First-principles data

Task: estimate the r²SCAN+U result for MgMnB2O5 in P-1.
Answer: Mg RMS displacement per axis at 0 K 0.050 Å, Mn RMS displacement per axis at 0 K 0.044 Å, B RMS displacement per axis at 0 K 0.052 Å and O RMS displacement per axis at 0 K 0.057 Å

Q: What does r²SCAN+U give for cerium(III) oxide (Ce2O3) in P-3m1?
A: The Ce RMS displacement per axis at 0 K is 0.033 Å and the O RMS displacement per axis at 0 K is 0.062 Å.